compound  space group  system  functional  remark  result
SnGe7C4  C2  -  DFT (PBEsol)  -  density of states N(E) averaged over approximately EF ± 0.4 eV 0.268 states/eV per atom; highest Γ-point phonon frequency of the simulation cell 662.6 cm-1
CuPSe  Pnma  on the lattice of CuPS  DFT (r2SCAN)  -  density of states N(E) averaged over approximately EF ± 0.4 eV 0.170 states/eV per atom
Sn2Pb2In4K3Rb  I4mm  -  DFT (r2SCAN)  doubtful  density of states N(E) averaged over approximately EF ± 0.4 eV 0.228 states/eV per atom
Al5Pd  I4/mcm  -  DFT (r2SCAN)  -  density of states N(E) averaged over approximately EF ± 0.4 eV 0.249 states/eV per atom
AlB2-type YB2  P6/mmm  -  LDA+SOC  -  density of states N(E) averaged over approximately EF ± 0.4 eV 0.352 states/eV per atom
InRu2Fe  R-3m  -  DFT (r2SCAN)  -  density of states N(E) averaged over approximately EF ± 0.4 eV 0.760 states/eV per atom; polycrystalline shear modulus in the Voigt-Reuss-Hill approximation 84.18 GPa; Hill-averaged Young's modulus 221.9 GPa; elastic constant C11 332.6 GPa; elastic constant C12 152.1 GPa; elastic constant C13 131.9 GPa
Pt9NiMn2  P-3m1  -  DFT (r2SCAN)  -  density of states N(E) averaged over approximately EF ± 0.4 eV 0.807 states/eV per atom; spin polarization around the Fermi energy -8.97 %; maximum spin magnetic moment on a single atom 4.128 Bohr magnetons; mixing energy relative to MnPt3 and NiPt3 in the Pm-3m structure 9.542 meV per atom
CuAg2SbSe4  I-42m  -  BEEF-vdW  -  density of states N(E) averaged over approximately EF ± 0.4 eV 0.428 states/eV per atom